Calculated properties

Compound	Symmetry	System	Theory	Lowest optical phonon at the zone centre (negative if imaginary) [cm⁻¹]
hafnium tantalum titanium nitride HfTaTi2N4	Pmm2	-	PET-MAD-S 1.6 (machine-learned potential)	148.6
Sc3Se2S2	C2/m	+1% (001) biaxial strain	DFT (PBEsol)	101.7